At the r2SCAN+rVV10 level, AgNa<sub>5</sub>Sb<sub>2</sub> [No. 166] shows a mass density of 3.55 g/cm³ and an energy of cohesion of 2.26 eV/atom.
At the DFT (r2SCAN) level, Er4InSb5 [R-3m] shows a partial density of states (PDOS) of erbium d orbitals at the Fermi energy of 0.28 per eV per Er atom.
At the DFT (PBE) level, BF<sub>7</sub>KSb [No. 173] shows a magnetic moment of 0.00 Bohr magnetons per atom.
According to DFT (r2SCAN), BiO<sub>2</sub>U<sub>2</sub> [No. 139] has a mass density of 11.80 g/cm³ and an energy of cohesion of 6.21 eV/atom.
According to hybrid DFT (HSE06), NaPbSb [No. 186] has a theoretical smallest direct gap of 1.03 eV.
At the DFT (r2SCAN) level, La2MgAg [Fm-3m] shows a magnetic moment of 0.15 Bohr magnetons per atom.
At the DFT (PBE) level, sodium selenate [No. 122] shows a mass density of 2.77 g/cm³, a formation energy with respect to competing phases of 19 meV/atom and an energy of cohesion of 3.81 eV/atom. Experiment gives Na2SeO4 (orthorhombic, Fddd) a density of 3.21 g/cm³.
According to DFT (r2SCAN), CuGeLu [No. 186] has a mass density of 9.76 g/cm³, a formation energy with respect to competing phases of -59 meV/atom, an energy of cohesion of 4.74 eV/atom and a DOS at the Fermi level of 0.12 per eV per atom.